DFT results

We ran LAK on r2SCAN geometries on an O atom (bonded to 2 Ga and 2 Zn at 1.84 to 2.33 Å) in amorphous InGaZnO<sub>4</sub> cooled from the melt at 270 K/ps (pristine structure from quench run 6) (remark: such values missed their lab check; a learned potential made the glass) and found that its ¹⁷O quadrupole coupling constant (C_Q) is 2.78 MHz.